Computed values

Q: What does r2SCAN give for migration of the Pt interstitial in rutile tin dioxide (path: the lowest for long-range travel along one line, charge +2) (remark: not checked against measurements)?
A: The energy barrier to migration with the cell volume changed hydrostatically by -1.5% is 1.088 eV, the energy barrier to migration with the cell volume changed hydrostatically by +1.5% is 1.101 eV, the hopping barrier for (001) biaxial strain of -2% is 1.134 eV, the hopping barrier for (001) biaxial strain of +2% is 1.044 eV, the diffusion barrier for the most favourable orientation under uniaxial [100] loading, strain -1% is 1.127 eV and the diffusion barrier for the most favourable orientation under uniaxial [100] loading, strain +1% is 1.120 eV.

Task: estimate the r2SCAN result for a pair made of the N self-interstitial and substitutional Sc on the Ga site (N_i–Sc_Ga) in alpha-gallium nitride (charge -1, C1 symmetry, local vibrational mode: the 2nd highest of 5) (remark: the structure may be metastable in r2SCAN).
Answer: normalised kinetic energy distribution (KED) weight in the mode for a neighbouring N atom 1.45 Å away from the defect's N 0.45, mode kinetic energy fraction on the defect N 0.40, mode KE fraction on one Sc (1.98 Å from defect N) 0.02, mode KE fraction on one Ga (1.80 Å from defect N) 0.02 and vibration angle of the defect's N atom with respect to the c-axis 62 deg